DFT results

* Ti₂WRh(110) slab (P4/mmm), 4.4 Å film: DFT-LDA (remark: doubtful: it includes the strain energy of another functional's geometry) surface formation energy 2.80 J/m2
* alpha-TiAu(100) slab, 6.6 Å film: MS-B86bl (remark: doubtful: it includes the strain energy of another functional's geometry) surface formation energy 1.97 J/m2
* LaAg3Al (I4mm), (100) surface, 4.3 Å film: HSE (remark: doubtful: it includes the strain energy of another functional's geometry) surface formation energy 0.93 J/m2
* CaTa₂O₆(010) slab (C2/m), 3.8 Å film: GGA-PBEsol surface formation energy 0.83 J/m2
* D019 Ni₃Al(0001) slab, 8.1 Å film: MACE-MPA-0 (machine-learned potential) surface formation energy 2.06 J/m2
* Ag₄Cu(001) slab (C2/m), 11.4 Å film: r²SCAN surface formation energy 1.08 J/m2
* YSc₂N₃(100) slab (Pmmn), 8.1 Å film: r²SCAN surface formation energy 2.78 J/m2
* LiGaPb₂O₆(101̄0) slab (P3̄1m), 4.7 Å film: GGA-PBEsol surface formation energy 1.41 J/m2
* Nb₂W₆Mo₃(110) slab (C2/m), 8.8 Å film: GGA-PBEsol surface formation energy 3.43 J/m2
* delta′-Ti₂N(101) slab (I4₁/amd), 11.2 Å film: HSE (remark: doubtful: it includes the strain energy of another functional's geometry) surface formation energy 2.68 J/m2
* La₂Sb(101) slab (P4/nmm), 12.3 Å film: GGA-PBEsol surface formation energy 1.02 J/m2
* Zr₂Ta₃Ge₄(010) slab (P2₁/c), 13.9 Å film: r²SCAN surface formation energy 2.21 J/m2